Calculated properties

compound & case & method & remark & length of the shortest adsorbate-to-surface As-Ru bond [angstrom] \\
\hline
AsH$_{3}$ on unpassivated RuAl(110) & adsorbed without dissociation, 1.00/nm² & RPBE & at best metastable, as a reacted form is lower in r2SCAN+rVV10 & 2.46 \\